(Al,Ti):HfO2, tetragonal P42/nmc, 6.25% Al plus 3.12% Ti cation-site substitution with compensating vacancies on 1.56% of O sites (fully relaxed Hf29Al2TiO63 supercell, one special quasi-random structure) was studied in HSE06 on r2SCAN+rVV10 geometries (remark: the same calculation in r2SCAN+rVV10 missed its lab check; the tetragonal cell is distorted, and is tetragonal only on average), where its energy relative to the polar orthorhombic Pca2_1 phase equals -7.3 meV per formula unit.

Te-doped monoclinic ZrO2 (P21/c) with 6.25% of cation sites substituted (fully relaxed Zr30Te2O64 supercell, one special quasi-random structure) was studied in GGA-PBEsol (remark: not checked against measurements), where its energy relative to the polar orthorhombic Pca2_1 phase equals -53.3 meV per formula unit.

(Y, Ta)-codoped t-HfO2 (P42/nmc) with dopants on 3.12% and 3.12% of cation sites, respectively (fully relaxed Hf30YTaO64 supercell, one special quasi-random structure) was studied in r2SCAN+rVV10 (remark: this method missed its lab check), where its energy relative to the polar orthorhombic Pca2_1 phase equals 72.4 meV per formula unit.

oxygen-deficient antipolar Pbca Hf0.5Zr0.5O2 with cation fractions of 6.25% La and 6.25% Y compensated by vacancies at 3.12% of the oxygen positions (fully relaxed Hf14Zr14La2Y2O62 supercell, one special quasi-random structure) was studied in DFT-LDA (remark: not checked against measurements), where its energy relative to the polar orthorhombic Pca2_1 phase equals 0.2 meV per formula unit.

Within r²SCAN, tetragonal (P42/nmc) HfO2:Al,F with Al at a cation-site fraction of 6.25% and F at an anion-site fraction of 3.12% (fully relaxed Hf30Al2O62F2 supercell, one special quasi-random structure) (remark: the same calculation in r2SCAN+rVV10 missed its lab check) is found to have an energy relative to the polar orthorhombic Pca2_1 phase of 39.3 meV per formula unit.

(Al, Ta)-codoped t-Hf0.5Zr0.5O2 (P42/nmc) with dopants on 3.12% and 3.12% of cation sites, respectively (fully relaxed Hf15Zr15AlTaO64 supercell, one special quasi-random structure) was studied in HSE06 on r2SCAN+rVV10 geometries (remark: the same calculation in r2SCAN+rVV10 missed its lab check), where its energy relative to the polar orthorhombic Pca2_1 phase equals 34.2 meV per formula unit.

Within r²SCAN, antipolar orthorhombic (Pbca) ZrO2 with Cr on 12.5% of the cation sites and compensating vacancies on 3.12% of the O sites (stress-free, one quasi-random Zr28Cr4O62 cell) (remark: not checked against measurements) is found to have an energy relative to the polar orthorhombic Pca2_1 phase of 0.6 meV per formula unit.

Within r²SCAN, monoclinic Hf0.5Zr0.5O2 of space group P21/c doped with Y (3.12% of cation sites) and Ga (3.12% of cation sites), compensated by vacancies on 1.56% of O sites (fully relaxed Hf15Zr15YGaO63 supercell, one special quasi-random structure) (remark: not checked against measurements) is found to have an energy relative to the polar orthorhombic Pca2_1 phase of -48.5 meV per formula unit.